HSE06 hybrid DFT gives ordered In0.25Ga0.75P0.5Sb0.5 in P-4m2, #115 (-3% biaxial strain in (001), no Poisson relaxation) a calculated Eg^dir of 0.953 eV, a strain energy of 22.75 meV atom⁻¹ and an average in-plane stress (tensile positive) of -5.029 GPa.
r2SCAN meta-GGA gives Mg2La2Pd in I4/mmm, #139 (+3% biaxial strain in (001), no Poisson relaxation) a mean nearest-neighbour distance of 3.174 Å, a shortest Pd–neighbor distance in the first coordination shell of 3.177 Å and a longest Pd bond length in the first coordination shell of 3.177 Å.